First-principles data

Crystal	Space group	Case	Theory	Remark	Result
Sc3Rh7P4	C2/m	neutral Sc vacancy (14-fold site), 28-atom cell, from the pure elements	PET-MAD-S 1.6 (machine-learned potential)	-	defect formation enthalpy ΔHf 3.93 eV
Sc3InAl2N6	No. 10	neutral Al vacancy defect (VAl), 24-atom cell, from the pure elements	DFT-HSE06	doubtful: it includes the strain energy of another functional's geometry	defect formation enthalpy ΔHf 6.09 eV
arsenopyrite-type IrN2	-	(010) surface, 4.9 Å film	rMS-RPBEl	doubtful: it includes the strain energy of another functional's geometry	surface energy 0.75 J/m^2
Sc3Cu	No. 62	-	DFT-r2SCAN	-	atomic volume 20.9 Å³ per atom
TaW	No. 129	-	TM	-	density of states N(E) averaged over approximately EF ± 0.4 eV 0.744 states/eV per atom
V2W5Mo5	C2/m	-	DFT-HSE06	-	density of states N(E) averaged over approximately EF ± 0.4 eV 0.362 states/eV per atom
Ga4Al3As7	No. 44	neutral Al on the Ga site (AlGa) (site 1 of 4), 28-atom cell	DFT-r2SCAN	-	calculated largest energy gap near the Fermi level 1.567 eV; calculated highest occupied to lowest unoccupied eigenvalue gap 1.567 eV
Hg2Zn3SeTe4	No. 160	-	HISS	-	calculated smallest valence-to-conduction band gap at the same k-point 0.791 eV; hole eff. mass (directional harmonic avg.) 0.222 m_0
Mg2CdZn2O5	No. 119	Au-on-Mg substitution (AuMg), 1 in 10	DFT-r2SCAN	-	substitution energy E_sub 7.00 eV
L12 MnPt3	-	Ge-on-Pt substitution (GePt), 1 in 24	PET-OMat-S (machine-learned potential)	-	substitution energy E_sub -0.38 eV
Pd5CuIn4	No. 123	-	PET-MAD-S 1.6 (machine-learned potential)	without LO-TO splitting	highest optical phonon frequency at Γ 179 1/cm
In6As5Sb	No. 115	-	DFT-HSE06	-	enthalpy of formation -0.33 eV atom⁻¹